Computed values

compound, space group, system, theory, remark, result, observed
clean cobalt (0001) surface, -, "reaction CoCp2 → Co(C5H5)* + C5H5* (CoCp2 = bis(cyclopentadienyl)cobalt) at a full inhibitor layer of (dimethylamino)trimethylsilane (bound by SiMe3(NMe2) → SiC5H14N* + ½ H2; 2.0 per nm²), less one molecule per cell,, 1.47 nm² cell", rev-vdW-DF2//r2SCAN+rVV10, "not checked against measurements; the inhibitors move aside, over an unknown barrier", reaction energy (from the separated reactants to the adsorbed products) -1.99 eV, -
atomic Al overlayer on NiAl(110) with both Al and Ni exposed, -, 0.94 nm² cell, optB88-vdW//rev-vdW-DF2, not checked against measurements; lies above a mixture of thinner and denser layers in rev-vdW-DF2, "mean formation energy per adsorbate (4.3 per nm², against Al(s)) -0.11 eV; mean formation energy per adsorbate (6.4 per nm², against Al(s)) -0.19 eV; mean formation energy per adsorbate (8.5 per nm², against Al(s)) -0.24 eV; mean formation energy per adsorbate (10.7 per nm², against Al(s)) -0.28 eV", -
GaN, -, "iron-on-gallium substitution, charge +1, 4 unpaired electrons, no free-carrier scattering, 1e20 defects/cm³", PBEsol (partly with r2SCAN force constants) + T-matrix and Boltzmann transport, "the same calculation in r2SCAN missed its lab check on dopants that give free carriers; leaves out scattering by the defect's spin or reorientation; from a small supercell, whose images affect the defect strongly; sensitive to a small gap between the defect's levels", mean phonon-defect scattering rate from the mass change alone (1 THz) 0.0019 ns⁻¹; mean phonon-defect scattering rate from the mass change alone (1.5 THz) 0.0099 ns⁻¹; mean phonon-defect scattering rate from the mass change alone (2 THz) 0.033 ns⁻¹; mean phonon-defect scattering rate from the mass change alone (3 THz) 0.20 ns⁻¹; mean phonon-defect scattering rate from the mass change alone (4 THz) 1.0 ns⁻¹; mean phonon-defect scattering rate from the mass change alone (6 THz) 6.2 ns⁻¹, -
one H2O molecule on free-standing monolayer 1H-MoS2 with one Mo vacancy, -, in its physisorption well, HSE06-D3(BJ) on r2SCAN+rVV10 geometries, -, calculated gap between the filled and empty levels at Γ (in a periodic sheet of 80 atoms) 0.90 eV, -
fluorine-doped P6₃mc ZnO with 1.39% substitution on the oxygen sublattice (5.9×10²⁰ dopant atoms/cm³), -, "periodic array of neutral dopants, at the undoped r2SCAN lattice, no spin-orbit coupling", r²SCAN, not checked against measurements, "band velocity relative to the undoped band's (corrected for the array's band folding, at the Fermi surface) 0.99; spectral weight kept by the unfolded band (at the Fermi surface) 99 %; share of the band on F (at the Fermi surface) 0.5 %; share of the band on the replaced atom before doping (at the Fermi surface) 0.8 %", -
Zn-doped polar orthorhombic ZrO2 (Pca2₁) with Zn on 9.38% of cation sites and charge-compensating vacancies on 4.69% of O sites, -, "stress-free, one quasi-random Zr29Zn3O61 cell, uniform polarization reversal with oxygen crossing the cation planes, through Pbcm", r²SCAN, the same calculation in r2SCAN+rVV10 missed its lab check; real films switch at far lower fields, intrinsic coercive field from the path's steepest slope (forward) 14.8 MV/cm; intrinsic coercive field from the path's steepest slope (backward) 11.5 MV/cm, -
OH⁻-induced Si–O scission of Si(NH2)(OH)2-OSiH3 (SiON cluster model) in water, -, "3 further explicit waters, etchant at 1 mol/L, associative path", ωB97M-V/SMD//B3LYP-D4, this method missed its lab check, "Gibbs energy of the reactant complex relative to the separated reactants (25 °C) -5.8 kJ/mol; Gibbs energy of the first transition state relative to the separated reactants (Si-O forms and H transfer, 25 °C) 37.9 kJ/mol; Gibbs energy of the intermediate relative to the separated reactants (adduct, 25 °C) 8.2 kJ/mol; Gibbs energy of the second transition state relative to the separated reactants (Si-O breaks, 25 °C) 23.4 kJ/mol; Gibbs energy of the product complex relative to the separated reactants (25 °C) -11.1 kJ/mol", -
sinoite (Si2N2O), -, "antisite oxygen on the nitrogen sublattice, charge 0, spin 1/2, about C1 symmetry, nucleus: O with 2 Si at 1.62 to 1.63 Å, 1.62 Å from the atom with the most spin", HSE06, this charge is never the stable one, principal ¹⁷O hyperfine value (smallest in size) -22.1 MHz; principal ¹⁷O hyperfine value (middle in size) -23.2 MHz; principal ¹⁷O hyperfine value (largest in size) -66.1 MHz; core-polarization part of the isotropic ¹⁷O hyperfine coupling 11.2 MHz, -
Heusler Pd2ZrAl, Fm-3m, -, PBEsol, the lattice has imaginary phonons at 295 K in one or more functionals, lattice constant a 6.3841 Å, "a = 6.39 Å (L2_1, polycrystal, powder XRD Rietveld)"
the gas-phase dissociative electron attachment e⁻ + GeMe3(O2CH) → GeMe2(O2CH)⁻ (rearranged) + CH3, -, -, ωB97M-V//ωB97X-D3(BJ), not checked against measurements, thermochemical threshold energy at 0 K 1.37 eV, -
bare Ru(0001), -, "one impact of a neutral 5 eV H atom, incident along the normal, aimed at a point 0.1 Å from the highest Ru atom, on a line that passes 0.10 Å from Ru at the top and 1.48 Å from Ru 2.0 Å below the top, slab at 0 K, depths below the host's highest atom, negative above it", r2SCAN molecular dynamics, "one trajectory, not a mean; leaves out the loss to the electrons, which may be larger", gain in potential energy (at 0.3 fs) -0.38 eV; gain in potential energy (at 2.2 fs) -1.66 eV; gain in potential energy (at 3.9 fs) -2.52 eV; gain in potential energy (at 5.8 fs) 4.93 eV; gain in potential energy (at 6.7 fs) 1.43 eV; gain in potential energy (at 8.5 fs) -2.46 eV, -
free pair of neutral neon and mercury atoms, -, "lowest electronic state found, relative to the separate atoms", scalar-relativistic Hartree-Fock, not checked against measurements, interaction energy (2 Å apart) 2.213 eV; interaction energy (2.2 Å apart) 1.182 eV; interaction energy (2.4 Å apart) 0.650 eV; interaction energy (2.6 Å apart) 0.364 eV; interaction energy (2.8 Å apart) 0.206 eV; interaction energy (3 Å apart) 0.117 eV, -